{"compound": "a-Be0.5Hf0.5O0.91N0.39/1L MoS2 interface", "method": "dielectric-dependent PBE0", "remark": "a learned potential made the glass; this method failed its lab check", "calculated gate dielectric bandgap [eV]": 4.783}
{"compound": "a-Zn0.9Hf0.1O1.1/Ge interface", "method": "dielectric-dependent PBE0", "remark": "a learned potential made the glass; this method failed its lab check", "calculated gate dielectric bandgap [eV]": 3.379}
{"compound": "a-BO0.33N0.78/GaN interface", "method": "dielectric-dependent PBE0", "remark": "a learned potential made the glass", "calculated gate dielectric bandgap [eV]": 6.172}
{"compound": "a-InTaO4/1L MoS2 interface", "method": "dielectric-dependent PBE0", "remark": "a learned potential made the glass; this method failed its lab check", "calculated gate dielectric bandgap [eV]": 4.713}
{"compound": "amorphous Si0.7Ta0.3O1.84N0.2 on 4H-SiC", "method": "dielectric-dependent PBE0", "remark": "a learned potential made the glass", "calculated gate dielectric bandgap [eV]": 6.568}
{"compound": "a-Hf0.6Ge0.4O2/GaN interface", "method": "dielectric-dependent PBE0", "remark": "a learned potential made the glass", "calculated gate dielectric bandgap [eV]": 6.241}
{"compound": "amorphous Sc0.5Ti0.5O1.07N0.46 on In2AsP", "method": "dielectric-dependent PBE0", "remark": "a learned potential made the glass; this method failed its lab check", "calculated gate dielectric bandgap [eV]": 3.691}
{"compound": "a-Al0.8Ti0.2O1.6/4H-SiC interface", "method": "dielectric-dependent PBE0", "remark": "a learned potential made the glass", "calculated gate dielectric bandgap [eV]": 6.310}
{"compound": "a-Hf0.7Ca0.3O1.7/4H-SiC interface", "method": "dielectric-dependent PBE0", "remark": "a learned potential made the glass", "calculated gate dielectric bandgap [eV]": 6.315}
{"compound": "amorphous MgZrO3 on 4H-SiC", "method": "dielectric-dependent PBE0", "remark": "a learned potential made the glass", "calculated gate dielectric bandgap [eV]": 5.963}
{"compound": "a-Ta0.6Si0.4O2.3/1L MoTe2 interface", "method": "dielectric-dependent PBE0", "remark": "a learned potential made the glass; this method failed its lab check", "calculated gate dielectric bandgap [eV]": 6.379}
{"compound": "a-Zr0.7Y0.3O1.85/GaN interface", "method": "dielectric-dependent PBE0", "remark": "a learned potential made the glass", "calculated gate dielectric bandgap [eV]": 5.777}
{"compound": "a-PO2.14N0.24/GaN interface", "method": "dielectric-dependent PBE0", "remark": "a learned potential made the glass", "calculated gate dielectric bandgap [eV]": 8.677}
{"compound": "a-LuTaO4/Ge interface", "method": "dielectric-dependent PBE0", "remark": "a learned potential made the glass; this method failed its lab check", "calculated gate dielectric bandgap [eV]": 5.969}
{"compound": "a-Ti0.6Sn0.4O2/GaN interface", "method": "dielectric-dependent PBE0", "remark": "a learned potential made the glass", "calculated gate dielectric bandgap [eV]": 4.674}
{"compound": "a-Nd0.6Sc0.4O1.5/4H-SiC interface", "method": "dielectric-dependent PBE0", "remark": "a learned potential made the glass; 4f levels left out", "calculated gate dielectric bandgap [eV]": 5.310}
{"compound": "amorphous Ga0.8Zr0.2O0.97N0.42 on 4H-SiC", "method": "dielectric-dependent PBE0", "remark": "a learned potential made the glass", "calculated gate dielectric bandgap [eV]": 3.705}
{"compound": "a-La0.6B0.4O1.5/GaN interface", "method": "dielectric-dependent PBE0", "remark": "a learned potential made the glass", "calculated gate dielectric bandgap [eV]": 6.404}
{"compound": "amorphous BDyO3 on GaN", "method": "dielectric-dependent PBE0", "remark": "a learned potential made the glass; 4f levels left out", "calculated gate dielectric bandgap [eV]": 7.186}
{"compound": "a-Al0.7Si0.3O1.65/GaN interface", "method": "dielectric-dependent PBE0", "remark": "a learned potential made the glass", "calculated gate dielectric bandgap [eV]": 7.867}
{"compound": "a-Be0.8Ti0.2O1.2/1L MoS2 interface", "method": "dielectric-dependent PBE0", "remark": "a learned potential made the glass; this method failed its lab check", "calculated gate dielectric bandgap [eV]": 6.124}
{"compound": "a-GeO1.45N0.36/GaN interface", "method": "dielectric-dependent PBE0", "remark": "a learned potential made the glass", "calculated gate dielectric bandgap [eV]": 4.926}
{"compound": "a-La0.7Si0.3O1.65/Si interface", "method": "dielectric-dependent PBE0", "remark": "a learned potential made the glass; this method failed its lab check", "calculated gate dielectric bandgap [eV]": 6.039}
{"compound": "a-Nb0.9Al0.1O2.4/GaN interface", "method": "dielectric-dependent PBE0", "remark": "a learned potential made the glass", "calculated gate dielectric bandgap [eV]": 5.352}
{"compound": "a-Si0.9Hf0.1O2/InGaP2 interface", "method": "dielectric-dependent PBE0", "remark": "a learned potential made the glass; this method failed its lab check", "calculated gate dielectric bandgap [eV]": 9.132}
{"compound": "a-Al0.6B0.4O1.5/Si interface", "method": "dielectric-dependent PBE0", "remark": "a learned potential made the glass; this method failed its lab check", "calculated gate dielectric bandgap [eV]": 8.324}
{"compound": "a-Y0.8Sr0.2O1.02N0.25/GaN interface", "method": "dielectric-dependent PBE0", "remark": "a learned potential made the glass", "calculated gate dielectric bandgap [eV]": 3.598}
{"compound": "amorphous BaTiO3 on InP", "method": "dielectric-dependent PBE0", "remark": "a learned potential made the glass; this method failed its lab check", "calculated gate dielectric bandgap [eV]": 5.889}
{"compound": "a-Ta0.9Al0.1O2.06N0.23/4H-SiC interface", "method": "dielectric-dependent PBE0", "remark": "a learned potential made the glass", "calculated gate dielectric bandgap [eV]": 4.962}
{"compound": "amorphous Be0.8Hf0.2O1.2 on GaN", "method": "dielectric-dependent PBE0", "remark": "a learned potential made the glass", "calculated gate dielectric bandgap [eV]": 7.415}
{"compound": "a-Dy0.6Zr0.4O1.7/GaN interface", "method": "dielectric-dependent PBE0", "remark": "a learned potential made the glass; 4f levels left out", "calculated gate dielectric bandgap [eV]": 5.785}
{"compound": "a-Al0.8Si0.2O1.6/Si interface", "method": "dielectric-dependent PBE0", "remark": "a learned potential made the glass; this method failed its lab check", "calculated gate dielectric bandgap [eV]": 7.534}